Computed values

Task: estimate the DFT (PBEsol) result for tungsten(V) oxide [C2/c].
Answer: calculated band gap 0.00 eV

Q: What does HSE06 hybrid DFT give for Co5Pd [P-3m1]?
A: The calculated band gap is 0.00 eV.

Q: What does DFT (PBEsol) give for Au6Mn5 [Immm] (at 8 GPa)?
A: The calculated band gap is 0.00 eV.

Task: estimate the DFT-LDA result for S5 Se1 Ti3 [P3m1] (keeping the Mo₃S₅Se lattice).
Answer: calculated band gap 0.00 eV

Q: What does PBE0 give for Bi2 Cs2 K2 Zn1 [R-3m]?
A: The calculated band gap is 1.72 eV.

Q: What does HSE06 hybrid DFT give for Cd4 Hg2 Se1 Te5 [Cm]?
A: The calculated band gap is 0.82 eV.

Task: estimate the TM result for La2 Li1 O6 Ru1 [P2₁/c] (+2.4% (001) biaxial strain).
Answer: calculated band gap 0.56 eV

Q: What does DFT (PBEsol) give for Ta3Zr2CN4 [P3m1] (on the lattice of Ta3Nb2CN4)?
A: The calculated band gap is 0.00 eV.